Simulation summary

monoclinic ScCu$_3$In$_2$O$_6$ in C2/m by GGA-PBEsol -> a 11.61 angstrom, unit-cell parameter b 3.262 angstrom, unit cell dimension c 9.468 angstrom
tetragonal ordered CdHg$_2$SnTe$_{3.5}$S$_{0.5}$ in I4/mmm by SevenNet-l3i5 (machine-learned potential) (remark: doubtful: the cell and its end members may not have kept one structure) -> mixing energy relative to CdSnHg$_2$Te$_4$ and CdSnHg$_2$S$_4$ in the P4/mmm structure 12.60 meV/atom
rhombohedral VAl$_3$O$_6$ in R3 by GGA-PBE -> a 4.891 angstrom, unit cell dimension c 13.30 angstrom
orthorhombic ThNi in Pnma, Mn incorporated on the Ni sublattice (Mn$_\text{Ni}$) (site 2 of 2), 1 out of 16 by r²SCAN -> ΔE$_{sub}$ 1.57 eV
(11$\bar{2}$0)-oriented rhombohedral ordered Hf$_{0.5}$Ti$_{0.5}$CoSb surface in R3m, 4.2 Å thick by HSE (remark: doubtful: the step to a band edge, which was taken from another method's bands, may not hold here) -> EA 3.61 eV
(11$\bar{2}$0)-oriented hexagonal cadmium selenide surface, 8.6 Å thick by WC (remark: doubtful: it includes the strain energy of another functional's geometry) -> surface formation energy 0.28 J m-2
fcc silver by LDA -> Fermi-surface average of v$_F$ 14.15 10⁵ m/s
CdSnO3 in R32, neutral Sn vacancy, 30-atom cell, from the pure elements by rVV10 (remark: doubtful: it includes the strain energy of another functional's geometry) -> formation energy 10.18 eV
(100)-oriented orthorhombic Na$_2$MgCl$_4$ surface in Pbam, 10.3 Å thick by PBEsol+D3 -> calculated band gap 4.07 eV
ScGaN2 in R-3m, (11-20) surface, 9.3 Å film by GGA-PBE (remark: doubtful: it includes the strain energy of another functional's geometry) -> surface formation energy 2.01 J m-2
rhombohedral InAlO$_3$ in R3c by RPBE (remark: doubtful: it includes the strain energy of another functional's geometry) -> formation enthalpy -1.99 eV/atom
(11$\bar{2}$0)-oriented rhombohedral ordered Ga$_{0.4}$Al$_{0.6}$P$_{0.8}$As$_{0.2}$ surface in R3m, 3.9 Å thick by vdW-DF-C09 (remark: doubtful: it includes the strain energy of another functional's geometry) -> surface formation energy 0.92 J m-2